First-principles data

| compound | symmetry | system | method | remark | result |
|---|---|---|---|---|---|
| ScNbS4 | No. 13 | - | DFT-PBEsol | - | bulk modulus K 75 GPa |
| HfZr2S2Se4 | No. 156 | -0.75% biaxial strain in the (0001) plane | PET-OMAD-S+D3(BJ) (machine-learned potential) | - | lowest zone-center optical phonon frequency (negative if imaginary) 31.14 1/cm |
| CaZn2Ge2 | No. 12 | - | MACE-MPA-0 (machine-learned potential) | doubtful; without LO-TO splitting | highest phonon wavenumber at q = 0 (without LO–TO splitting) 225 1/cm |
| La2NiSn3 | No. 25 | - | DFT-r2SCAN | - | formation energy per atom -0.7 eV/atom |